1. YGa<sub>4</sub>AlN<sub>6</sub> (space group Cm): DFT (PBE) m<sub>h</sub>* (harmonic average over directions) 1.512 mₑ, Voigt–Reuss–Hill shear modulus 77.67 GPa, Hill Young's modulus E<sub>H</sub> 200.5 GPa, Poisson's ratio from the Hill-averaged bulk and shear moduli 0.291, polycrystalline longitudinal sound velocity 7.048 km s⁻¹